First-principles data

When NdPdSn(001) (Pnma) (Nd termination above PdSn) is calculated with r2SCAN meta-GGA, the work function is 3.11 eV.